{"compound": "hafnon (HfSiO4)", "system": "hydrogen–lanthanum complex (H(i)–La(Hf)), charge -1, spin 1/2, about C1 symmetry, nucleus: La with 8 O at 2.31 to 2.50 Å and 1 H at 2.62 Å, part of the defect, 2.62 Å from the atom with the most spin", "method": "DFT-HSE06", "remark": "this charge is never the stable one; the isotropic part lacks core polarization", "smallest-magnitude principal value of the ¹³⁹La hyperfine tensor [MHz]": -18.5, "lanthanum-139 principal hyperfine constant A_2 (second largest in magnitude) [MHz]": -19.3, "lanthanum-139 principal hyperfine constant A_zz (largest in magnitude) [MHz]": -20.2}
{"compound": "product complex of the gas-phase abstraction Cu(dmap)2 + OH → Cu(CH3N(CH3)CHCH(CH3)O)(dmap) + H2O", "system": "singlet; dmap: 1-dimethylamino-2-propoxide", "method": "ωB97X-D3(BJ)", "entropy change from the isolated reactants at 298 K and 1 bar [J/(mol K)]": -112.2, "Hirshfeld charge of the first reactant fragment [e]": 0.21}
{"compound": "gallium vacancy near the heterointerface of pseudomorphic Al0.5Ga0.5N grown on GaN(0001)", "system": "6.0 Å into Al0.5Ga0.5N from interface 2, the N-polarity (000-1) surface of GaN adjoining Al0.5Ga0.5N, 4 N first neighbours", "method": "DFT-HSE06", "remark": "one site in one model; one charge is only metastable; the defect moves or rebonds away from this site; not converged with the cell's size; this method missed its lab check", "ε(+4/+3) − E_VBM, GaN [eV]": -0.16, "E_CBM(GaN) − ε(+4/+3) [eV]": 3.37, "ε(+4/+3) − E_VBM, Al0.5Ga0.5N [eV]": 0.30, "E_CBM(Al0.5Ga0.5N) − ε(+4/+3) [eV]": 3.84}
{"compound": "bare Pt(111)", "system": "reaction ZnEt* → Zn* + Et* (further dissociation; following ZnEt2 → ZnEt* + Et*; the grafted Zn is bonded to three Pt of the surface), 1.07 nm² cell", "method": "rev-vdW-DF2//r2SCAN+rVV10", "remark": "not checked against measurements; its electronic state is in doubt", "energy of reaction [eV]": -0.06}
{"compound": "amorphous In-Zn-O with In:Zn = 1:5", "system": "O atom (bonded to 4 Zn; 3.12 Å from the defect) at an O vacancy holding one H (charge +1; as H on metal; the missing O was bonded to 2 In and 2 Zn; nearest metals Zn at 2.0 Å, In at 2.2 Å, Zn at 2.3 Å, In at 2.4 Å and In at 2.8 Å)", "method": "HSE06 on r2SCAN geometries", "remark": "such values missed their lab check; a learned potential made the glass; the sign means little, as η is near 1", "C_Q (e²qQ/h) of ¹⁷O [MHz]": -3.10}
{"compound": "ZrSiO4", "space_group": "I41/amd", "system": "substitutional phosphorus on the silicon site (P(Si)), charge -2, spin 1/2, about C1 symmetry, nucleus: Si with 4 O at 1.66 to 1.74 Å and 1 P at 2.45 Å, 2.45 Å from the atom with the most spin", "method": "DFT-HSE06", "remark": "this charge is never the stable one; the isotropic part lacks core polarization", "isotropic part of the ²⁹Si hyperfine tensor [MHz]": -40.0, "²⁹Si anisotropic hyperfine parameter b (with A∥ = a + 2b) [MHz]": -4.59}
{"compound": "reactant complex of the gas-phase protolysis NbH3Cp2 + HCOOH → NbH3(HCOO)Cp + CpH", "system": "total electron spin 0", "method": "r2SCAN-D4//ωB97X-D3(BJ)", "remark": "not checked against measurements", "298 K enthalpy referenced to the isolated reactants [kJ/mol]": -38.6}
{"compound": "HfO2", "space_group": "Pca21", "system": "zirconium–carbon complex (Zr(Hf)–C(O)), charge +1, spin 1/2, on the O site with 4 Hf at a mean 2.18 Å, about C1 symmetry, nucleus: O with 1 C at 1.43 Å, 3 Hf at 2.13 to 2.74 Å and 1 Zr at 2.18 Å, 1.43 Å from the atom with the most spin", "method": "r2SCAN on HSE06 geometries", "remark": "the electron may be partly the host's own", "¹⁷O NQCC [MHz]": -7.92, "Voronoi spin population of the atom [electrons]": 0.103}
{"compound": "interstitial Ni in amorphous La2Si2O7", "system": "q = +2, E_F = E_g/2 above the VBM, average of the lowest-energy sites of all cells", "method": "PBEsol on r2SCAN geometries", "remark": "not checked against measurements; a learned potential made the glass; an electronic state is unsure; the glass settled further in some cells", "dissolution energy relative to bulk Ni [eV]": 1.70, "solution energy relative to a free Ni atom [eV]": -3.76}
{"compound": "α-quartz SiO2(0001) with 9.7 F per nm²", "system": "etch step (*O)2SiF2 + HF(g) + H2O(g) → (*O)SiF3 + *OH + H2O(g) (HF breaking the Si-O back bond, with H2O as the proton's relay), 1.44 nm² cell", "method": "r2SCAN+rVV10", "remark": "not checked against measurements; a better way to the gas may need less; a state may be no true minimum", "energy required to desorb the volatile reaction product [eV]": 0.67}
{"compound": "the transition state of the gas-phase ligand exchange Al(CH3)2Cl + BCl3 → Al(CH3)Cl2 + BCl2CH3", "system": "singlet path", "method": "ωB97X-D3(BJ)", "abs(ν_imag) [cm⁻¹]": 300, "Hirshfeld charge of the first reactant fragment [e]": -0.13}
{"compound": "vapor-phase conversion of Ti(CH3)I3 and Al(CH3)3 into Ti(CH3)2I2 and Al(CH3)2I by exchange of ligands", "method": "ωB97X-D3(BJ)", "d(Ti–C) of the new bond in the first product [Å]": 2.02, "Mayer bond index for the Ti-C bond formed in the first product": 1.20, "Hirshfeld partial charge on the Ti atom of the first product [e]": 0.37, "Al-I distance (new bond, second product) [Å]": 2.47, "MBO(Al–I) for the new bond in the second product": 1.13, "charge on the aluminum centre in the second product by Hirshfeld partitioning [e]": 0.53}